Calculated properties

We ran r2SCAN+rVV10 on the reaction O-Ni(acac)* + H2S → O-Ni(SH)* + Hacac (co-reactant's ligand exchange; following O-H* + Ni(acac)2 → O-Ni(acac)* + Hacac; the grafted Ni is bonded to one O and one OH of the surface) on hydroxylated (101) surface of α-cristobalite SiO<sub>2</sub>, 4.9 OH nm⁻², all single silanols (periodic surface cell, 1.63 nm²) and found that its zero-point correction to E<sub>a</sub> from the adsorbed state is -0.10 eV, its ZPE correction to the transition state energy, referenced to the separated reactants is -0.03 eV, its ZPE shift of the initial-state adsorption energy (before reaction) is 0.07 eV and its change in the reaction energy on including ZPE, for separated reactants going to separated products is 0.10 eV.